We ran r2SCAN+U on Ga3MoO6 (P21/m) and found that its shear modulus is 65 GPa and its Young's modulus is 174 GPa.
When Cr3Al2Ge (P-3m1) is calculated with r²SCAN, the shear modulus is 35 GPa and the Young's modulus is 94 GPa.
When orthorhombic NaHgAs (Pnma, #62) is calculated with r²SCAN, the shear modulus is 16 GPa and the Young's modulus is 43 GPa.
When YSc3Fe6Si2 (P3m1) is calculated with r²SCAN, the shear modulus is 83 GPa and the Young's modulus is 201 GPa.